- Mg$_2$Ga$_2$Se$_4$S (space group P$\bar{3}$m1): r²SCAN+rVV10 (remark: without LO-TO splitting) highest zone-center phonon 347 cm-1